Calculated properties

[HSE06-D3(BJ)//r²SCAN+rVV10] clean GaSb (110), reaction Sn (adatom) + Ga (top layer) → Sn (top layer) + Ga (adatom) (an adatom's exchange into the top layer), 1.58 nm² cell (remark: not checked against measurements): barrier height = 0.99 eV, activation energy for the back reaction = 1.12 eV
[rev-vdW-DF2] subsurface boron occupying an interstitial position in Pt(111), 2.1 B atoms/nm², most stable site up to 2.15 Å deep: height h of B above the top atoms of the bare surface = -0.93 Å, distance between B and the closest Pt atom = 2.08 Å, net Bader charge of B = 0.64 e
[rev-vdW-DF2 with HSE06 band edges] 2H-MoTe2 (space group P63/mmc), Ta on Mo's site, with the pure elements as reservoirs (remark: not checked against measurements): formation energy (EF = Eg/2) = -0.42 eV, most stable charge state with the Fermi level at midgap = -1 e
[r²SCAN+rVV10] polar orthorhombic ZrO2 (space group 29) with cation-site Sb at 6.25% and compensating O vacancies on 1.56% of the O sublattice, stress-free, one quasi-random Zr30Sb2O63 cell, uniform polarization reversal with the polar and spacer layers swapping roles: volume per cation site at the transition state = 34.30 Å^3, computed VBM–CBM gap (at the transition state) = 2.59 eV
[r2SCAN] amorphous InGaZnO4, O atom (bonded to 4 Zn at 1.90 to 2.04 Å), defect-free, quenched sample 2 (remark: such values missed their lab check; a learned potential made the glass): ¹⁷O quadrupole coupling constant (C_Q) = 2.35 MHz, asymmetry parameter η of the electric field gradient tensor = 0.81
[r2SCAN] Si3≡Si• dangling bond near the HfSiO4/Si(001) interface, 0.6 Å into the Si from interface 1, the upper (001) face of Si against HfSiO4, total charge 0, reaction: Si• + H2O → Si-OH + H (remark: one path at one site in one model; the released atom ends up bonded, not free; an end point may not be fully relaxed; more than one step, with one saddle converged; the path dips below its start; the reactants have a lower arrangement; not checked against measurements): energy barrier from the initial state to the transition state = 0.69 eV
[optB88-vdW//rev-vdW-DF2] CH3CHNCH3/Al3Sc(111) with mixed Al/Sc termination (remark: the same calculation in rev-vdW-DF2 missed its lab check on binding energies): adsorption free energy in the harmonic approximation at 200 °C and 10 Pa = -0.44 eV, adsorption free energy in the harmonic approximation at 300 °C and 10 Pa = -0.15 eV, adsorption free energy in the harmonic approximation at 400 °C and 10 Pa = 0.13 eV
[ωB97M-V//ωB97X-D3(BJ)] gaseous Ti(OH)⁺, cation of: hydroxotitanium: ground-state 2S + 1 value = 3
[scalar-relativistic LDA] isolated neutral Al–Co atom pair, lowest electronic state found, relative to the separate atoms (remark: not checked against measurements): energy relative to the separated atoms at R = 0.15 Å = 11766.1 eV, energy relative to the separated atoms at R = 0.2 Å = 6728.8 eV, energy relative to the separated atoms at R = 0.25 Å = 4293.5 eV, energy relative to the separated atoms at R = 0.3 Å = 2816.6 eV, energy relative to the separated atoms at R = 0.35 Å = 1893.9 eV, energy relative to the separated atoms at R = 0.4 Å = 1316.8 eV
[harmonic transition-state theory on rev-vdW-DF2] reaction TiCl4* + Si* → TiCl3* + SiCl* on Si-terminated C54-TiSi2(111) (remark: this method missed its lab check on barriers): common logarithm of the rate constant of the back reaction in s⁻¹ per site, at 300 °C and unit coverages = 6.1
[r²SCAN+rVV10] amorphous SiO2 with 4.1 OH per nm², reaction O-H* + Ru(tmm)(CO)3 → O-Ru(CO)3(tmm·H)* (Ru(tmm)(CO)3 = tricarbonyl(trimethylenemethane)ruthenium) at a full inhibitor layer of 2,2,6,6-tetramethyl-3,5-heptanedione (enol) (bound by Hthd + OH* → C11H19O2* + H2O; 1.4 per nm²), 1.45 nm² cell (remark: not checked against measurements; an unconfirmed saddle; one patch of a glass that a learned potential made; the reference layer relaxed to a lower form; the slab has a lower form): transition-state energy relative to the separated reactants = 1.53 eV, activation energy from the adsorbed state = 2.08 eV, ΔETS, inhibited minus uninhibited surface, each at its best site = 1.36 eV
[ωB97M(2) with measured sublimation enthalpies] reaction Ru(C2H5)Cp(CO)2(g) + 19 O3(g) → Ru(s) + 7 CO2(g) + 2 CO(g) + 19 O2(g) + 5 H2O(g) (remark: the same calculation in ωB97M-V missed its lab check): heat of reaction at 298 K (ΔH) = -75.19 eV
[transition-state theory on optB88-vdW//r²SCAN+rVV10] bare (110) face of molybdenum, methoxo(methyl)bis(methylcyclopentadienyl)hafnium adsorbed, 1.12 nm² cell (remark: not checked against measurements; crowded by its periodic images; the adsorbed molecule has a nearly broken bond): Ea(molecular desorption, 250 °C) in the Arrhenius rate law = 2.47 eV, log10 k_des (k_des in s⁻¹) for desorption of the intact molecule at 150 °C = -8.3, log10 k_des (k_des in s⁻¹) for desorption of the intact molecule at 250 °C = -2.7, log10 k_des (k_des in s⁻¹) for desorption of the intact molecule at 350 °C = 1.1, log10 k_des (k_des in s⁻¹) for desorption of the intact molecule at 450 °C = 3.8
[ωB97X-D3(BJ)] gaseous GaCl3(CO), name: carbonyltrichlorogallium: charge on the Ga atom from Hirshfeld population analysis (HPA) = 0.44 e, q_Hirshfeld per Cl atom = -0.21 e, Hirshfeld partial charge on the carbonyl (CO) ligand = 0.19 e
[ωB97M-V//ωB97X-D3(BJ)] gas-phase dissociative electron attachment e⁻ + SiMe3(acac) → SiMe2(acac) + CH3⁻, acac: acetylacetonato (remark: not checked against measurements): Eth (thermochemical, 0 K) = 1.81 eV
[r²SCAN on r²SCAN+rVV10 geometries] a free-standing (100) film of 8 cation layers cut from tetragonal (P42/nmc) HfO2, indexed on a 3.6 × 3.6 × 5.2 Å cell, 1×2 cell, bare (remark: not checked against measurements): energy of the parent bulk crystal relative to the bulk monoclinic (P21/c) phase = 147.5 meV per cation
[ωB97X-D3(BJ)] gaseous SnH3F, name: fluorotrihydridotin: Sn(center)–H(ligand) distance = 1.694 Å, d(Sn–F) = 1.929 Å, ∠F–Sn–H = 105 degrees, H–Sn–H angle = 114 degrees
[ωB97M-V/C-PCM//B3LYP-D4 with no outer waters] the aqueous equilibrium [In(HO2)2(H2O)5]⁺ + HO2⁻ ⇌ [In(HO2)3(H2O)3] + 2 H2O, ligand, in any protonation state: peroxide (remark: the same calculation in ωB97M-V/SMD missed its lab check): base-10 logarithm of the binding constant K at 25 °C = 21.2
[DD-PBE0 on HSE06 geometries] α-Al2O3 (space group R-3c), La on Al's site, charge +1, spin 1/2, about C1 symmetry, nucleus: Al with 6 O at 1.78 to 2.22 Å, 2.22 Å from the atom with the most spin: quadrupole coupling constant CQ(²⁷Al) = -7.98 MHz, net unpaired spin inside the atomic Voronoi polyhedron = -0.008 electrons
[B2GP-PLYP-D3(BJ)//ωB97X-D3(BJ)] the gas-phase ion-pair formation e⁻ + SbFCl → SbF⁺ + Cl⁻ + e⁻ (remark: not checked against measurements): Eth (thermochemical, 0 K) = 8.34 eV
[RPBE at r²SCAN's lattice] diamond cubic Si (space group Fd-3m), interstitial Si, charge -1, C2v symmetry: shortest Si–Si bond length at the defect (64-site supercell, single k-point) = 2.278 Å
[HSE06] rhombohedral LaNi2Si (space group R-3m, #166), r2SCAN structure: average Fermi velocity = 7.27 ×10⁵ m/s
[r²SCAN with half a core hole] amorphous Ga2O3, O atom (neighbours Ga at 1.85 Å (which has 4 O), Ga at 1.89 Å (4 O), Ga at 2.05 Å (5 O); 3.57 Å from the defect) at an O vacancy (charge 0; the missing O was bonded to 2 Ga; nearest metals Ga at 1.3 Å, Ga at 1.6 Å, Ga at 3.0 Å, Ga at 3.5 Å and Ga at 3.7 Å), 1 eV broadening, energy scale calibrated to ZnO's measured peak (remark: such values missed their lab check; a learned potential made the glass; includes a lasting rearrangement of the glass): O K-edge XANES peak energy (peak 5 of 5) = 547.3 eV
[r2SCAN] interstitial La in amorphous AlN, charge +3, Fermi level at mid-gap, mean over cells' lowest sites (remark: not checked against measurements; a learned potential made the glass; the glass settled further in some cells): E_sol vs. bulk La = 0.34 eV, solution energy relative to a free La atom = -3.59 eV
[CCSD(T)//ωB97X-D3(BJ)] gas-phase DEA reaction BBrI + e⁻ → BBr⁻ + I (remark: not checked against measurements): Eth (thermochemical, 0 K) = 1.64 eV
[r²SCAN+rVV10] monoclinic HfO2, space group P21/c, doped with zinc (9.38% of cation sites) and containing 4.69% compensating oxygen vacancies, stress-free, one quasi-random Hf29Zn3O61 cell (remark: not checked against measurements): shortest lattice parameter of the pseudocubic cell = 5.111 Å, pseudocubic lattice parameter bpc, with apc ≤ bpc ≤ cpc = 5.124 Å, longest pseudocubic axis = 5.274 Å
[RPBE on rescaled rev-vdW-DF2 geometries] Sn in place of one Al atom 2.8 Å below the Al-terminated RuAl(100) surface (remark: the same calculation in rev-vdW-DF2 missed its lab check on pure metals): substitution energy E_sub (Sn from solid α-Sn, Al to solid Al) = 1.49 eV, energy change on moving the impurity to this site from an equivalent site 5.8 Å below the surface = 0.06 eV
[HSE06 (partly with r²SCAN force constants) + T-matrix and Boltzmann transport] 4H-SiC (space group P6_3mc, #186), carbon-site germanium, 4H polytype, hexagonal (h) C site, charge +2, 2 unpaired electrons, no free-carrier scattering, 1e20 defects/cm³ (remark: the same calculation in r2SCAN missed its lab check on dopants that give free carriers; the defect's scattering is probably a little low; leaves out scattering by the defect's spin or reorientation; rough, as its electronic state depends on the k-points; the force constants are rough): mean phonon-defect scattering rate τ⁻¹ at 2 THz from the force-constant perturbation VK alone = 110 ns⁻¹, mean phonon-defect scattering rate τ⁻¹ at 3 THz from the force-constant perturbation VK alone = 440 ns⁻¹, mean phonon-defect scattering rate τ⁻¹ at 4 THz from the force-constant perturbation VK alone = 130 ns⁻¹, mean phonon-defect scattering rate τ⁻¹ at 6 THz from the force-constant perturbation VK alone = 170 ns⁻¹, mean phonon-defect scattering rate τ⁻¹ at 8 THz from the force-constant perturbation VK alone = 240 ns⁻¹, mean phonon-defect scattering rate τ⁻¹ at 12 THz from the force-constant perturbation VK alone = 140 ns⁻¹
[PBEsol on HSE06 geometries] zinc-blende GaAs (space group F-43m), vacancy of As next to a vacancy of Ga, charge +1, spin 1/2, about Cs symmetry, nucleus: Ga with 4 As at 2.44 to 2.50 Å, 5.91 Å from the atom with the most spin, mean of 2 alike (remark: sensitive to the k-mesh; the isotropic part lacks core polarization): isotropic hf interaction constant a of ⁶⁹Ga = 43.2 MHz, Ga-69 dipolar hyperfine constant A_dip (A∥ = A_iso + 2A_dip) = 6.54 MHz
[RPBE ΔSCF on r²SCAN+rVV10 geometries] bare NiSi(010), in the setting Pnma, whose b is the shortest axis, surface Ni atom (bonded to H and 5 Si, and to Si of the adsorbate; 0.2 Å above the adsorbate-free surface's top heavy atom) beside intact adsorbed SiH3, coverage 0.89 per nm² (remark: its lab check passed, but had no case like this; the thin slab distorts; the surface is metastable, as it has a lower form; its calibration, in a metal, may not carry over; at best metastable, as a reacted form is lower): binding energy of the Ni 2p3/2 photoemission line (zero at the Fermi level, calibrated using one measured line) = 853.14 eV
[transition-state theory on PBE0-D3(BJ)] gas-phase reaction WCp2H2 + H2O → WCpH2(OH) + CpH (remark: not checked against measurements; the barrier from the reactants' complex may be much higher): log10(k′/s⁻¹), with k′ the pseudo-first-order rate constant at 100 Pa co-reactant and 200 °C = -15.7, log10(k′/s⁻¹), with k′ the pseudo-first-order rate constant at 100 Pa co-reactant and 300 °C = -12.5, log10(k′/s⁻¹), with k′ the pseudo-first-order rate constant at 100 Pa co-reactant and 400 °C = -10.3
[RPBE] near-interface Si dangling bond with two C and one N back-bonds at nitrided SiO2 on 4H-SiC(11-20), 0.6 Å into the 4H-SiC from interface 1, total charge 0, reaction: Si-H + HF → Si-F + H2 (remark: one path at one site in one model; the products have a lower arrangement; not checked against measurements): barrier height for the reverse reaction = 1.64 eV, reaction energy ΔEr (EFS − EIS) = -0.53 eV